Computed values

| Compound | Symmetry | Theory | Remark | Mixing energy relative to Mg3HfTi2N6 and Mg3HfMn2N6 in the C2/m structure [meV/atom] |
|---|---|---|---|---|
| MnTiHfMg3N6 | C2 | WC | doubtful: it includes the strain energy of another functional's geometry | 6.792 |